Computed values

crystal, space group, method, electronic density of states at the Fermi level N(EF) [per eV per atom]
Cu5Au2Al2, C2/m, r²SCAN, 0.28
Am2Mn3Sb4S12, #12, r²SCAN, 0.43
Sn5TeSe5, #12, r2SCAN+rVV10, 0.42
Ta3Fe8In, P3m1, r²SCAN, 0.64
Bi5Y6Se, #12, r2SCAN+rVV10, 0.20
Ta2TiSe6, #12, r2SCAN+rVV10, 0.45
BaLaCr2O8, C2, r2SCAN+U, 0.52
LaYMo2Si2C, Cm, r²SCAN, 0.22
In3Yb, #221, r²SCAN, 0.40
Mo3V8Nb, #156, r²SCAN, 0.60
BaIn6Ge2, P4/mmm, r²SCAN, 0.48
Ga2Ru2La, #139, r²SCAN, 0.96